Ba2Nb6O15(TeO3)2 (space group C2/m) was studied in HSE06, where its high-frequency dielectric constant equals 4.45, its refractive index (RI) equals 2.11, its birefringence equals 0.116, its sub-bandgap reflectance equals 0.127 and its electronic polarizability equals 58.5 Å³ per formula unit.